DFT results

Task: estimate the DFT-r2SCAN result for CoAl (Pm-3m) (in tension along [111], other stresses relaxed) (remark: run without spin, though a magnetic state lies lower at the highest stress).
Answer: distance between the Co-Al neighbours that the load stretches most (at 27.5% tensile strain) 3.114 Å, distance between the Co-Al neighbours that the load stretches most (at 30% tensile strain) 3.175 Å and distance between the Co-Al neighbours that the load stretches most (at 32.5% tensile strain) 3.236 Å